Computed values

crystal & symmetry & system & method & remark & mean Fermi velocity [10⁵ m/s] \\
\hline
BaGe & Cmcm & - & DFT-r2SCAN & doubtful & 3.690 \\
Nb2SiS & Imm2 & on the lattice of Nb2GeS & revTPSS & - & 3.199 \\
B2 PdMn & Pm-3m & - & DFT-r2SCAN & not the ground state; doubtful & 5.436 \\
CdHgTe2 & P-6m2 & started as P-6m2 & DFT-PBE & - & 2.782 \\